Pb3Bi in Pm-3m by r2SCAN meta-GGA → total magnetic moment per atom 0.0 μ_B/atom